First-principles data

| compound | symmetry | system | functional | mean atomic volume [A^3/atom] |
|---|---|---|---|---|
| ScCd2NaSe3S | #8 | - | MACE-MPA-0+D3(BJ) (machine-learned potential) | 28 |
| AlGa3PAs3 | #25 | -1.5% uniaxial strain parallel to [010] | LDA | 22 |
| Al4CdSb4S | #160 | - | r2SCAN+rVV10 | 28 |
| GaAl2CuLa | #42 | - | HISS | 19 |
| LaKGe2O6 | #44 | - | r2SCAN | 11 |
| W2TaNbC4 | Pmmm | - | PBEsol | 11 |
| GaCu4Sc | #65 | - | LDA | 13 |
| Al5P2As3 | I-4m2 | +1% biaxial strain in the (110) plane | PET-MAD-S 1.6 (machine-learned potential) | 22 |